Q: What does PBEsol give for an ultrathin sheet of AlI3?
A: The ionization energy is 5.8 eV.

Task: estimate the PW91 result for an ultrathin sheet of AlCl3 (strained +3% along both in-plane axes).
Answer: ionization energy 8.1 eV